Calculated properties

According to r²SCAN+SOC, CuSn2 [Fm-3m] (remark: doubtful) has a density of states within about 0.4 eV of the Fermi level of 0.488 states/eV per atom.
At the PBEsol level, orthorhombic chromium monoboride(100) (t_film = 4.3 Å) shows a mean distance to the nearest neighbour of 1.918 Å, a distance between the film's outermost nuclei of 2.821 Å and a shortest distance between two atoms of 1.731 Å.
At the LDA level, LiZrCuAu3 [R3m] shows a density of states within about 0.4 eV of the Fermi level of 0.605 states/eV per atom.
At the r2SCAN level, the (001) surface of SrAg2AlSe4 [I222] (3.9 Å film) shows a calculated band gap of 0.00 eV.
At the r2SCAN level, a neutral Mg vacancy (8-fold site) in Mg3Pd4Al2 [P-3m1] (36-atom cell, from the pure elements) shows a formation energy of 1.99 eV.
According to r2SCAN, La replacing W (LaW) in C40 tungsten disilicide (1 of 9 replaced) has a calculated gap between filled and empty levels of 0.000 eV.
At the r²SCAN+D4 level, the (10-10) surface of Sr2CaO3 [P-3m1] (12.3 Å film) shows a surface energy of 1.80 J/m2.
According to SOGGA, Mg2Cr3GaS8 [R-3m] (remark: not the ground state) has a largest spin moment on one atom of 2.892 μB.
According to HSE06, Mg2Cd4S3Se3 [P3m1] has a calculated widest gap near the Fermi level of 2.037 eV and a calculated gap between filled and empty levels of 2.037 eV.
According to BEEF-vdW, In3AsSSe2(100) [Pmn21] (t_film = 6.2 Å) has an ionization potential of 5.78 eV.
At the GAM level, Nb4GaSb2(101) [I4/mcm] (t_film = 11.2 Å) shows a density of states within about 0.2 eV of the Fermi level of 0.750 states/eV per atom.
At the r²SCAN-L level, delafossite cuprous aluminate(11-20) [R-3m] (t_film = 7.1 Å) (remark: doubtful: it includes the strain energy of another functional's geometry) shows a surface energy of 1.51 J/m2.
At the HSE06 level, a neutral Zr antisite on the In site (ZrIn) in ZrIn2Al [I4/mmm] (36-site supercell) shows a density of states within about 0.4 eV of the Fermi level of 0.304 states/eV per atom.
At the r2SCAN level, Sc2Fe3RuC2P2 [Cm] shows a formation energy of -0.62 eV/atom.
According to PBEsol+SOC, pyrite-type PbO2 [Pa-3] has a calculated gap between filled and empty levels of 0.000 eV.
At the PBEsol level, O replacing F (OF) in Cs2CaMnF6 [Fm-3m] (1 of 18 replaced) shows a net spin moment of the cell of 14 μB and a largest spin moment on one atom of 4.353 μB.